DFT results

Within SevenNet-0 (machine-learned potential), a neutral Ge-on-Sn antisite (site 1 of 2) in SnGe5 (P3m1) (48-atom cell, Sn-rich) is found to have a formation energy E_f of -0.1 eV. Within AM05, the point defect C(N) (site 3 of 3) in In2Al3N5 (I-4m2) (1 in 25) is found to have a total spin magnetic moment of the cell of 1.002 μ_B and a largest atomic spin magnetic moment of 0.250 μ_B. Pd3Cu3Ga2 (Pmmm) was studied in vdW-DF3-opt1, where its density of electronic states g(E) within roughly 0.4 eV on either side of the Fermi level equals 0.307 states/eV per atom. Ca5YAg3 (Amm2) was studied in PET-OMat-S (machine-learned potential), where its mean atomic volume equals 30 Å³ per atom.